InHgBa [P63/mmc] by PBEsol+D3(BJ) (remark: doubtful: it includes the strain energy of another functional's geometry) => E_f -0.49 eV atom⁻¹
HfMn2AsP [P4/mmm] by RPA@r2SCAN => E_f -0.49 eV atom⁻¹
Ag2AlInSTe3 [P1] by HSE06 => E_f -0.50 eV atom⁻¹
Hf3Ta4N7 [C2/m] by HSE06 => E_f -1.32 eV atom⁻¹
NiCo3Nb2Si4 [P-4m2] by PET-OMat-S (machine-learned potential) => E_f -0.56 eV atom⁻¹
half-Heusler SnAuSc by r2SCAN => E_f -0.87 eV atom⁻¹
YbH4N2 [I41/amd] by PBEsol => E_f -0.75 eV atom⁻¹
TlCaNaSi [F-43m] by r2SCAN => E_f -0.17 eV atom⁻¹